Simulation summary

| compound | case | functional | assigned motion's contribution to the vibrational band [%] |
|---|---|---|---|
| OH-terminated α-cristobalite SiO₂(101) with 4.9 single Si-OH groups per nm² | band of the bend of OH bonded to Si (mixed with the Si-O stretch of OH bonded to Si; one mode per cell) at the reacting site before the step O-Hf(OMe)3* → O-HfH(OMe)2* + H2C=O (earlier: Hf(OMe)4 monomer binds at O-H and loses OMe as MeOH), 1.6 nm² per periodic cell | r²SCAN+rVV10 | 49 |